LaO₆Pm₂Rb₃ (space group #12) by DFT (r2SCAN) → electron mass (at 13° from the normal to the ab plane) 0.63 m_e, electron mass (along b) 0.65 m_e, electron mass (at 13° from a) 0.66 m_e
AcGaO₅Sr₂ (space group #140) by DFT (r2SCAN) → electron mass (in the ab plane) 0.39 m_e, electron mass (along c) 0.36 m_e